With DFT-r2SCAN, we obtain for ordered AlP₀.₄As₀.₆ in No. 160 a computed band gap E_g of 1.66 eV.

With DFT-PBEsol, we obtain for the (10-10) face of hexagonal lithium iodate (t_film = 18.7 Å) an average nearest-neighbor distance ⟨d_NN⟩ of 1.878 angstrom, a slab thickness between the outermost nuclei of 18.96 angstrom and a separation of the closest pair of atoms of 1.805 angstrom.

Calculations on a two-dimensional crystal of CrSeTa₃Te₇ with DFT (LDA) yield a net spin moment of 0.10 μ_B/atom.

With DFT-HSE06, we obtain for a sheet of Bi2Sb4Te6Se3 a computed band gap E_g of 1.01 eV.